Simulation summary

Zr substituting for Ni at the Σ5 (310)[001] symmetric tilt grain boundary in CsCl-type NiAl, one Zr atom per 0.52 nm² of boundary, pulled along its normal at 0 K with the lateral lattice held, 112-site bicrystal 5.7 Å across at its narrowest with boundaries 13 Å apart / r2SCAN (remark: not checked against measurements; usually a few % past an instability) / theoretical strength σ$_{th}$ (maximum normal stress in tension) 18.4 GPa
extra W atom in organosilicate glass (SiCOH) with one methyl group to three Si, q = +2, midgap Fermi level, mean over the most stable site in each supercell / r2SCAN (remark: not checked against measurements; the glass is a bond-switching model) / dissolution energy relative to bulk W 7.24 eV / formation energy with μ_W set to the energy of an isolated W atom -0.69 eV
iridium(IV) oxide in P4$_{2}$/mnm, bound C–vacancy pair, with the vacancy on the Ir site,, C coordinated by 3 O / r2SCAN (remark: rough, from a coarse k-mesh) / trace of the relaxation volume tensor -1.6 Å3
GeSi$_{3}$ in P-4m2, Na$_\text{Si}$ defect, ordered alloy, Wyckoff position 2g with 2 Si and 2 Ge neighbors at an average distance of 2.38 Å / DD-RSH-CAM (remark: this method missed its lab check) / E$_{CBM}$ - E(0/-) 0.15 eV
reaction Cu(hfac)(vtms)* → Cu(CF3C(O)CC(CF3)O)(vtms)* + H* on Al-terminated θ-CuAl2(001) precovered with 13.7 H per nm², 1.83 nm² cell, hfac: hexafluoroacetylacetonate, vtms: vinyltrimethylsilane, SiC5H12 / rev-vdW-DF2 (remark: this method missed its lab check on clean surfaces' barriers; the barrier may be far too high, as the path may not begin at the reactant's lowest pose; the surface itself rearranges; the layer rearranges into a higher form than its reference, and a lower one may exist; may include a further rebuilding of the surface; the clean surface was searched harder than the layer; it binds differently on the clean surface) / difference in gas-referenced transition-state energy between the covered and clean surfaces (covered − clean) 2.12 eV
wet-etch step in which aqueous OH⁻ breaks the Sc-N bond of the ScN cluster model ScF$_{2}$(H$_{2}$O)-NHSc(OH)$_{2}$(H$_{2}$O), extra explicit H2O: 3, etchant: 1 mol/L, reaction type: hydrolysis / ωB97M-V/SMD//B3LYP-D4 (remark: this method missed its lab check; the change with temperature is unreliable; the metal has fewer neighbors than in many solids, so may react far more easily than its film; the metal may hold too few waters; ωB97M-V's barriers on metals are below measured ones; forms with a further bridge, which can be much lower, were left out) / maximum Gibbs energy rise from the reactants or any minimum to a later transition state at 80 °C 44.9 kJ/mol / log₁₀(k$_{TST}$/s⁻¹) per bond (80 °C, [etchant] = 1 M) 6.2
freestanding (101)-oriented HfO$_{2}$ thin film 8 cation layers thick, cut from the ferroelectric orthorhombic Pca2_1 phase, polar axis along c, 5 H$_{2}$O adsorbed on each surface per 36 Å² cell / one-shot HSE06 on r2SCAN+rVV10 orbitals and geometries (remark: not checked against measurements; the bare film is only metastable; some molecules are loosely bound and turn easily; sensitive to the arrangement of H) / ionisation energy change ΔIE from the bare film (bulk band-edge reference, two-face average) -0.26 eV
bond scission of adsorbed SiIOH that gives OH* and SiI* on the Si-terminated (110) surface of Mo$_{5}$Si$_{3}$ / harmonic transition-state theory on rev-vdW-DF2 (remark: this method missed its lab check on barriers; the barrier may be too low, as DFT didn't follow the whole path) / log10 of the forward rate constant in s⁻¹ at 200 °C 3.6 / log10 of the forward rate constant in s⁻¹ at 300 °C 5.1 / log10 of the forward rate constant in s⁻¹ at 400 °C 6.1 / 300 °C reverse rate constant per site at unit coverages, log10(k/s⁻¹) 6.9
zinc blende gallium(III) antimonide, Ta$_\text{Ga}$ defect, uncharged, 2 unpaired e⁻ / r2SCAN + T-matrix and Boltzmann transport (remark: this method missed its lab check; leaves out scattering by the defect's spin or reorientation) / defect concentration n$_{d}$ that lowers κ$_{L}$ by 10% at 300 K 6.6e+18 cm^-3 / defect concentration n$_{d}$ that lowers κ$_{L}$ by 50% at 300 K 1.1e+20 cm^-3
In$_{2}$O$_{3}$ in the amorphous state, O atom (bonded to 4 In; 2.70 Å from the defect) at interstitial H (charge +1; as a hydroxyl; nearest metals In at 2.6 Å, In at 2.6 Å, In at 2.6 Å, In at 2.7 Å and In at 2.8 Å) / r2SCAN (remark: not checked against measurements; a learned potential made the glass; without the cell's charged background, about 0.2 eV higher per unit of positive charge; with the core hole its sign may differ) / ΔE$_{B}$(O 1s, initial state) with respect to the pristine-film O average 0.40 eV / initial-state O 1s core-level shift (CLS) from the same atom's binding energy in the pristine structure 0.13 eV
Pd/Pd(1 ML)/Cu(100) with the overlayer pseudomorphic, single adatom / PBEsol (remark: not checked against measurements; it may sink or react before it hops; the adatom is partly embedded, or the surface buckles under it; the added element's arrangement is assumed) / adatom migration barrier for hopping in the most favorable direction 0.571 eV
fluorinated bixbyite Y$_{2}$O$_{3}$(111) (3.1 bridging F/nm²) after adsorption of 3.1 HF/nm², reaction HF(g) → HF(surface, split or whole), cell area 1.94 nm² / HSE06//r2SCAN+rVV10 (remark: not checked against measurements; a rebuilt layer, which a real surface needn't reach) / average reaction energy from zero to this coverage -2.12 eV / mean reaction energy between 2.1 nm⁻² and this coverage -2.09 eV
N dangling bond backed by two Al and one Ga, with the N replaced by Se, near the SiO$_{2}$/polar Al$_{0.25}$Ga$_{0.75}$N interfaces, depth 1.0 Å in the Al$_{0.25}$Ga$_{0.75}$N, N-polar (000-1) face against SiO$_{2}$, interface 2 / HISS (remark: one site in one model; not checked against measurements) / passivation reaction energy (negative if exothermic) exchanging atoms with trigonal Se and N2 molecules (Fermi level at mid-gap of Al0.25Ga0.75N) -0.30 eV
c-elemental silicon, Te$_\text{Si}$-Sb$_\text{Si}$ complex, charge 0, spin 1/2, about C3v symmetry, nucleus: Sb with 3 Si at 2.54 Å and 1 Te at 3.25 Å, part of the defect, 4.05 Å from the atom with the most spin / r2SCAN on HSE06 geometries (remark: the cell is far too small for this state) / ¹²¹Sb nuclear quadrupole coupling constant 201 MHz / spin-up minus spin-down electron count in the atom's Voronoi cell 0.009 electrons
hydroxylated anatase TiO$_{2}$(001) (4.7 terminal OH nm⁻²), reaction O-Ti(OEt)3* + H2O → O-Ti(OH)(OEt)2* + EtOH (co-reactant's ligand exchange; following O-H* + Ti(OEt)4 → O-Ti(OEt)3* + EtOH; the grafted Ti is bonded to one O and one OH of the surface), surface supercell of 1.28 nm² / rev-vdW-DF2//r2SCAN+rVV10 (remark: r2SCAN+rVV10 missed its lab check on barriers) / transition-state energy relative to the adsorbed state 0.60 eV / transition-state energy relative to the separated reactants 0.13 eV / reverse activation barrier measured from the adsorbed final state 0.65 eV / maximum uphill energy along the full pathway through desorption, from any state to any later one 0.80 eV
Ru migration along the Σ5 (310)[001] symmetric tilt grain boundary in fcc Rh / PBEsol (remark: the same calculation in r2SCAN missed its lab check) / energy of substitutional Ru relative to the lowest-energy Ru configuration there 0.00 eV / energy difference between the substitutional Ru–vacancy pair on Rh sites and the most stable state of Ru there 1.55 eV / E(Ru interstitial or interstitialcy) − E(most stable Ru state there) 1.22 eV